{"formula": "(1 0 0) monoclinic ordered TiSi1.5Ge0.5 surface", "sg": "C2", "case": "8.5 Å film", "xc": "DFT (PBE)", "γ_surf [J/m^2]": 1.7}